Calculated properties

Cu2TeI5Br (space group P1) / vdW-DF2 / energy of mixing ΔE_mix (reference states: Cu2TeBr6 and Cu2TeI6, both in space group R-3): 2.140 meV per atom
Cu2TeI3Br3 (space group P1) / r2SCAN+rVV10 / energy of mixing ΔE_mix (reference states: Cu2TeBr6 and Cu2TeI6, both in space group R-3): 5.067 meV per atom